Calculated properties

- Ta2MoSi2C5 in P3m1, trigonal, neutral Si vacancy (V_Si) (site 2 of 2), relative to the pure elements, supercell of 40 atoms: MACE-MPA-0 (machine-learned potential) formation energy 3.79 eV
- Y6SiAs2Se3 in C2/m, monoclinic, neutral Se-on-As antisite (Se_As), relative to the pure elements, supercell of 36 atoms: r²SCAN+SOC (remark: doubtful: it includes the strain energy of another functional's geometry) formation energy -0.38 eV
- NbW3S7Te in P3m1, trigonal, neutral Nb self-interstitial (Nb_i), relative to the pure elements, supercell of 36 atoms: MACE-MPA-0 (machine-learned potential) (remark: doubtful: it includes the strain energy of another functional's geometry) formation energy 2.12 eV
- In6N5As in P31m, trigonal, neutral As-on-In antisite (As_In) (site 3 of 3), relative to the pure elements, supercell of 36 atoms: HSE06 (remark: doubtful: it includes the strain energy of another functional's geometry) formation energy 2.13 eV
- Au3GaAl2 in P21/m, neutral Ga-on-Al antisite (8-fold site), 24-atom cell, from the pure elements: r²SCAN+D3(BJ)-ATM formation energy 0.39 eV
- tin germanide SnGe3 in C2/m, monoclinic, neutral Sn vacancy (V_Sn) (next to 4 Ge), 32-atom supercell, Sn-rich conditions: optB88-vdW (remark: doubtful: it includes the strain energy of another functional's geometry) formation energy 1.59 eV
- zirconium cobalt silicide Zr3CoSi3 in C2/m, monoclinic, neutral Zr vacancy (V_Zr) (8-fold site), relative to the pure elements, supercell of 42 atoms: BEEF-vdW (remark: doubtful: it includes the strain energy of another functional's geometry) formation energy 3.99 eV
- La-Ru-Pd-Al compound LaRuPd2Al4 in R-3m, rhombohedral, neutral Al-on-La antisite (Al_La), relative to the pure elements, supercell of 32 atoms: HSE06 (remark: doubtful: it includes the strain energy of another functional's geometry) formation energy 3.35 eV
- Sc-Pd-Ag compound Sc4PdAg3 in P4/mmm, tetragonal, neutral Sc vacancy (V_Sc) (8-fold site), relative to the pure elements, supercell of 32 atoms: PBEsol formation energy 2.10 eV
- TaNb2MoS8 in Pmm2, neutral Nb interstitial, 24-atom cell, from the pure elements: optB88-vdW (remark: doubtful: it includes the strain energy of another functional's geometry) formation energy -1.99 eV
- barium niobium oxide Ba3Nb4O12 in Im-3m, cubic, neutral Ba-on-Nb antisite (Ba_Nb), relative to the pure elements, supercell of 38 atoms: SevenNet-l3i5 (machine-learned potential) formation energy -0.09 eV
- magnesium zinc telluride Mg2Zn5Te7 in Imm2, orthorhombic, neutral Te vacancy (V_Te) (site 2 of 4), relative to the pure elements, supercell of 28 atoms: r²SCAN formation energy 3.54 eV
- barium scandium titanium oxide Ba3ScTi2O9 in P-3m1, trigonal, neutral N interstitial defect (N_i), relative to the pure elements, supercell of 30 atoms: r²SCAN+D3(BJ)-ATM formation energy 1.72 eV
- magnesium tantalum nitride Mg5Ta3N8 in R-3m, rhombohedral, neutral Mg-on-Ta antisite (Mg_Ta), relative to the pure elements, supercell of 32 atoms: r²SCAN+rVV10 formation energy 2.55 eV
- vanadium niobium tantalum carbide V2NbTa2C5 in R-3m, rhombohedral, neutral Nb-on-vanadium antisite (Nb_V), relative to the pure elements, supercell of 40 atoms: MACE-MPA-0 (machine-learned potential) formation energy -0.38 eV
- Mg-Hf-Zr compound Mg2Hf2Zr in I4/mmm, tetragonal, neutral Zr vacancy (V_Zr), relative to the pure elements, supercell of 25 atoms: r²SCAN+SOC (remark: doubtful: it includes the strain energy of another functional's geometry) formation energy 3.06 eV
- Mg-Pt-Ag compound Mg3Pt12Ag in P4/mmm, tetragonal, neutral Mg-on-Pt antisite (Mg_Pt) (site 3 of 5), relative to the pure elements, supercell of 32 atoms: r²SCAN formation energy -0.78 eV
- CdIn2S2Se2 in C2, neutral In vacancy (site 1 of 2), 35-atom cell, from the pure elements: PBEsol formation energy 4.56 eV
- CoAl3 in P63/mmc, neutral Co vacancy, 32-atom cell, Al-rich: HSE06 (remark: doubtful: it includes the strain energy of another functional's geometry) formation energy 1.53 eV
- La2Ni2GeSi in P4mm, tetragonal, neutral Ni-on-Ge antisite (Ni_Ge), relative to the pure elements, supercell of 24 atoms: MS2 (remark: doubtful: it includes the strain energy of another functional's geometry) formation energy 2.19 eV
- Ni-Zn-Al compound Ni2ZnAl2 in P4/mbm, tetragonal, neutral Ni-on-Zn antisite (Ni_Zn), relative to the pure elements, supercell of 30 atoms: LDA (remark: doubtful: it includes the strain energy of another functional's geometry) formation energy 0.12 eV
- ScV2Ga4 in I4/mmm, neutral Ga-on-V antisite, 28-atom cell, from the pure elements: r²SCAN (remark: doubtful: the cells may be in different spin or electronic states, so their differences needn't come from the stated change) formation energy 0.76 eV
- Al5P4Sb in I-4, tetragonal, neutral Al-on-Sb antisite (Al_Sb), relative to the pure elements, supercell of 40 atoms: PET-OMat-S+D3(BJ) (machine-learned potential) formation energy 2.91 eV
- Hf-Cu-Ga compound Hf3Cu6Ga5 in C2/m, monoclinic, neutral Cu vacancy (V_Cu) (6-fold site), relative to the pure elements, supercell of 28 atoms: HSE06 (remark: doubtful: it includes the strain energy of another functional's geometry) formation energy 0.76 eV
- Zr3TiN4 in I4/mmm, neutral H interstitial, 32-atom cell, from the pure elements: WC (remark: doubtful: it includes the strain energy of another functional's geometry) formation energy 1.38 eV
- Zn4S3Te in Cm, monoclinic, neutral Te vacancy (V_Te) (site 1 of 2), relative to the pure elements, supercell of 32 atoms: r²SCAN formation energy 2.84 eV
- chromium gold selenide CrAuSe4 in P2/m, monoclinic, neutral Au vacancy (V_Au), relative to the pure elements, supercell of 24 atoms: WC (remark: doubtful: it includes the strain energy of another functional's geometry) formation energy 1.46 eV
- Sr2Mg2Sb3 in P-1, neutral Sb vacancy (3-fold site), 28-atom cell, from the pure elements: PET-OMat-S (machine-learned potential) formation energy 2.46 eV
- LiEuPSe4 in Ama2, orthorhombic, neutral Eu vacancy (V_Eu), relative to the pure elements, supercell of 28 atoms: HSE06 (remark: doubtful: it includes the strain energy of another functional's geometry) formation energy 5.90 eV
- scandium zirconium silicide ScZrSi in P-62m, hexagonal, neutral Sc-on-Si antisite (Sc_Si) (next to 6 Sc and 3 Zr), relative to the pure elements, supercell of 27 atoms: HSE06 (remark: doubtful: it includes the strain energy of another functional's geometry) formation energy 3.96 eV
- molybdenum bromide MoBr3 in Pmmn, orthorhombic, neutral Mo vacancy (V_Mo), 32-atom supercell, Br-rich conditions: rVV10 formation energy -2.09 eV
- HfZrAsP in P-3m1, trigonal, neutral Hf vacancy (V_Hf), relative to the pure elements, supercell of 32 atoms: MS-PBEl (remark: doubtful: it includes the strain energy of another functional's geometry) formation energy 3.41 eV